Simulation summary

Compound; System; Functional; Principal ¹³C hyperfine value (smallest in size) [MHz]; Principal ¹³C hyperfine value (middle in size) [MHz]; Principal ¹³C hyperfine value (largest in size) [MHz]; Core-polarization part of the isotropic ¹³C hyperfine coupling [MHz]
4H-CSi; P–vacancy complex (PSi–VC), 4H polytype, charge 0, spin 1/2, on the quasi-cubic site of C and the quasi-cubic site of Si, about Cs symmetry, nucleus: C with 1 P at 1.86 Å and 3 Si at 1.89 to 1.91 Å, 4.78 Å from the atom with the most spin; HSE06; 7.68; 7.93; 13.3; -1.83